Simulation summary

We ran HSE06+D3(BJ) on TaMoS4 [Pmma, No. 51] and found that its calculated E_gap is 0.00 eV.

When a (0001) thin film of Sc4Co2Au (thickness ≈ 14 Å, indices referred to the ordered cell, Zr substituted for the outermost Sc) is calculated with LDA, the calculated E_gap is 0.00 eV.

When La6AgAuO12 [C2/m, No. 12] is calculated with TPSS, the calculated E_gap is 1.34 eV.

We ran PBEsol on the (100) surface of ScBiO3 [Pnma] (8.8 Å film) and found that its calculated E_gap is 2.16 eV.

When Zr3TiMo2N6 [C2/m, No. 12] is calculated with HSE06, the calculated E_gap is 0.00 eV.

We ran HSE06 on the (11-20) surface of Sc2In3N5 [R3m] (5.2 Å film) and found that its calculated E_gap is 1.58 eV.

We ran vdW-DF3-opt2 on YInSe2 [R3m, No. 160] and found that its calculated E_gap is 0.52 eV.

We ran PBEsol+DMFT on Ti2Pt3Zn [C2/m, No. 12] and found that its calculated E_gap is 0.00 eV.

When LaY2B6 [R-3m, No. 166] is calculated with HSE06, the calculated E_gap is 0.00 eV.

When Sn4P5N3 [R3, No. 146] is calculated with WC, the calculated E_gap is 0.00 eV.

We ran HSE06 on the (11-20) surface of ZrCuSn [P-6m2] (8.8 Å film) and found that its calculated E_gap is 0.00 eV.

We ran HSE06 on the TiNb2CN2(110) surface [I4/mmm, No. 139] (thickness t = 8.7 Å) and found that its calculated E_gap is 0.00 eV.

We ran LDA on Cs4ZnCd3As4 [I-42m, No. 121] and found that its calculated E_gap is 0.00 eV.

When Ga3Al2N2Sb3 [Cm, No. 8] is calculated with HSE06, the calculated E_gap is 0.00 eV.

When ZrAuGa [Pnma, No. 62] is calculated with r²SCAN, the calculated E_gap is 0.00 eV.

When a (100) film of Ru5Rh (about 12 Å thick ({10-11} on the underlying hexagonal axes), with Ag for the outermost Ru) is calculated with HISS, the calculated E_gap is 0.00 eV.

When a (110) thin film of Sc5GeS4 (parent-cubic {210} orientation, with a thickness of about 12 Å) is calculated with HSE06, the calculated E_gap is 0.00 eV.

We ran PBEsol on the LaPtGeSi(010) surface [P21/m, No. 11] (thickness t = 13.0 Å) and found that its calculated E_gap is 0.00 eV.

We ran HSE06 on the Si2CGe(110) surface [Fmm2, No. 42] (thickness t = 9.7 Å) and found that its calculated E_gap is 0.85 eV.

When the Ti2Ta2Nb2C3(001) surface [C2/m, No. 12] (thickness t = 7.2 Å) is calculated with PBEsol, the calculated E_gap is 0.00 eV.

We ran HSE06 on SrVCoP2 [I-4m2, No. 119] and found that its calculated E_gap is 0.00 eV.

When BaCaRu3O10 [Cm, No. 8] is calculated with r²SCAN (remark: doubtful), the calculated E_gap is 0.00 eV.

We ran PBEsol+DMFT on Ti2Ge [I4/mcm] and found that its calculated E_gap is 0.00 eV.

We ran r²SCAN on HfTi2Ge2 [P4/mbm, No. 127] and found that its calculated E_gap is 0.00 eV.